formula	symmetry	theory	formation enthalpy [eV/atom]	lab value
matlockite-type CaIF	P4/nmm	r2SCAN+rVV10	-3.1	-
SrTh2N2F4	I4/mmm, no. 139	r2SCAN	-3.5	-
lithium radium bromide (LiRaBr3)	Pm-3m, no. 221	r2SCAN+rVV10	-2.2	-
lithium calcium nickel hydride (Li2CaNiH4)	I-42m, no. 121	r2SCAN	-0.4	-
Sr3As11P3	P1, no. 1	r2SCAN+rVV10	-0.4	-
CsAu3	I4122	r2SCAN	-0.1	-
LiAl2	I41/amd	r2SCAN	-0.1	-
ScMoO4	C2/m	r2SCAN	-2.8	-
orthorhombic lead(II) bromide	-	r2SCAN+rVV10	-1.1	formation enthalpy = -277.4 kJ/mol (298 K)
TaO2(ClO2)	C2, no. 5	r2SCAN+rVV10	-1.6	-
HoVO4	I41/a	r2SCAN	-3.3	-
Ra-Sr-Ca compound RaSr2Ca	P4/mmm, no. 123	r2SCAN	0.1	-